The B-vacancy pair (BC–VC) in 4H-silicon carbide (No. 186) (C(k) and C(k) sites, total magnetization 1 μ_B (q = 0) and 0 μ_B (q = -1)) was studied in hybrid DFT (HSE06) (remark: such values missed their lab check), where its emission width at 0 K (hole capture at charge -1) equals 0.41 eV.
The N-vacancy pair (NO–VO) in alpha-aluminum oxide (μ_tot(q = +2) = 1 μB, μ_tot(q = +1) = 0 μB, q = +1 in a metastable atomic configuration) was studied in HISS (remark: such values missed their lab check), where its emission width at 0 K (electron capture at charge +2) equals 0.81 eV and its emission width at 0 K (hole capture at charge +1) equals 0.81 eV.
The B-N pair (BSi–NSi) in diamond cubic silicon (No. 227) (total magnetic moment 0 μB for q = 0 and 1 μB for q = -1) was studied in DFT (r2SCAN) (remark: such values missed their lab check), where its emission width at 0 K (hole capture at charge -1) equals 0.12 eV.
Within DFT (r2SCAN), the Si-vacancy pair (SiC–VC) in cubic diamond (carbon) (total magnetic moment 2 μB for q = 0 and 1 μB for q = -1) (remark: such values missed their lab check) is found to have an emission width at 0 K (electron capture at charge 0) of 0.13 eV and an emission width at 0 K (hole capture at charge -1) of 0.19 eV.
Within HISS, substitutional C on the O site (CO) in HfZrO₄ (HZO) (No. 7) (at an O site coordinated by 2 Hf and 2 Zr (mean distance 2.19 Å), magnetic moment 0 μB in charge state +4 and 1 μB in charge state +3, metastable configuration in charge state +4) (remark: it has rearranged away from the named sites; the host also self-traps holes; such values missed their lab check) is found to have an emission width at 0 K (hole capture at charge +3) of 0.60 eV.
Substitutional Cu on the Ga site (CuGa) in zinc-blende gallium(III) phosphide (total magnetic moment 2 μB for q = 0 and 1 μB for q = -1) was studied in DFT (r2SCAN) (remark: such values missed their lab check), where its emission width at 0 K (electron capture at charge 0) equals 0.11 eV and its emission width at 0 K (hole capture at charge -1) equals 0.10 eV.
Substitutional Cu on the Y site (CuY) in C-type yttria (6-fold O-coordinated Y site, mean distance 2.28 Å, total magnetic moment 1 μB for q = +1 and 2 μB for q = 0, metastable configuration for q = +1) was studied in HISS (remark: may be a broken-symmetry spin state; such values missed their lab check), where its emission width at 0 K (electron capture at charge +1) equals 0.43 eV.
Within DD-r2SCAN, Ta on Al's site in wurtzite AlN (P63mc) (net spin 0 μB at charge +2 and 1 μB at charge +1) (remark: such values missed their lab check) is found to have an emission width at 0 K (electron capture at charge +2) of 0.50 eV and an emission width at 0 K (hole capture at charge +1) of 0.52 eV.
Within DD-r2SCAN, the S-vacancy pair (SO–VGa) in beta-gallium(III) oxide (No. 12) (Ga site: 4-fold O coordination, mean distance 1.84 Å, O site: 3-fold Ga coordination, mean distance 1.91 Å, net moment 1 μB (q = -2) and 0 μB (q = -3)) (remark: one charge is never the lowest (negative U); such values missed their lab check) is found to have an emission width at 0 K (electron capture at charge -2) of 0.51 eV.
Substitutional C on the O site (CO) in monoclinic zirconium dioxide (3-fold Zr-coordinated O site, mean distance 2.09 Å, total magnetic moment 0 μB for q = +6 and 1 μB for q = +5) was studied in HISS (remark: it has rearranged away from the named sites; one charge is never the lowest (negative U); an unsure charge correction; such values missed their lab check), where its emission width at 0 K (electron capture at charge +6) equals 0.47 eV.
The Ti-vacancy pair (TiSi–VN) in beta-silicon nitride (3-fold Si-coordinated N site, mean distance 1.73 Å, total magnetic moment 0 μB for q = +1 and 1 μB for q = 0) was studied in DFT (r2SCAN) (remark: such values missed their lab check), where its emission width at 0 K (electron capture at charge +1) equals 0.54 eV.
Within hybrid DFT (HSE06), the Cd-vacancy pair (CdGa–VGa) in α-gallium(III) nitride (total magnetic moment 3 μB for q = -1 and 2 μB for q = -2) (remark: the spin is unsure; the pair isn't bound at some charges; such values missed their lab check) is found to have an emission width at 0 K (hole capture at charge -2) of 0.34 eV.
The F-Ti pair (FO–TiHf) in monoclinic hafnia (3-fold Hf-coordinated O site, mean distance 2.08 Å, total magnetic moment 0 μB for q = +1 and 1 μB for q = 0, metastable configuration for q = 0) was studied in HISS (remark: the host also self-traps holes; such values missed their lab check), where its emission width at 0 K (hole capture at charge 0) equals 0.59 eV.
Substitutional Pd on the Ga site (PdGa) in zinc-blende gallium(III) arsenide (total magnetic moment 3 μB for q = 0 and 2 μB for q = -1) was studied in hybrid DFT (HSE06) (remark: the spin is unsure; such values missed their lab check), where its emission width at 0 K (electron capture at charge 0) equals 0.10 eV and its emission width at 0 K (hole capture at charge -1) equals 0.11 eV.
Within DD-r2SCAN, Ti on In's site next to a vacancy of In in bixbyite In2O3 (Ia-3) (on the In site with 6 O neighbours at a mean 2.18 Å and the In site with 6 O neighbours at a mean 2.19 Å, net spin 1 μB at charge +1 and 0 μB at charge 0) (remark: one charge is never the lowest (negative U); the host also self-traps holes; such values missed their lab check) is found to have an emission width at 0 K (hole capture at charge 0) of 0.52 eV.
Within DD-r2SCAN, Ti on B's site in BN (F-43m) (net spin 0 μB at charge +1 and 1 μB at charge 0) (remark: such values missed their lab check) is found to have an emission width at 0 K (electron capture at charge +1) of 0.63 eV and an emission width at 0 K (hole capture at charge 0) of 0.60 eV.